Calculated properties

hybrid DFT (HSE06) run on LiGaCl4 (space group I-4) finished: theoretical density = 2.062 g/cc
DFT (r2SCAN) run on Cs2CdClI3 (space group Immm) finished: theoretical density = 4.268 g/cc, mean nearest-neighbor separation = 3.139 Å, lattice parameter a = 5.447 Å, b-axis lattice constant = 5.952 Å, unit-cell parameter c = 19.07 Å, Cd-site bond length averaged over the 2 nearest neighbours = 2.724 Å